First-principles data

| compound | space group | system | theory | density of states within about 0.4 eV of the Fermi level [states/eV per atom] |
|---|---|---|---|---|
| tetragonal ZnAuMg₂Ba | I4mm, no. 107 | neutral V_Ba, 25-atom simulation cell | vdW-DF-cx | 0.628 |
| β-molybdenum diboride | R-3m, no. 166 | Ru_Mo, 1 of 8 replaced | TM | 0.288 |